compound; symmetry; system; theory; result
K7Mo3O13; P1; -; r2SCAN+U; "shear modulus of elasticity 12 GPa; Young's modulus E 31 GPa"
Ti7WRu6; R-3; (21-30)-oriented surface; r2SCAN meta-GGA; surface energy 2.98 J/m²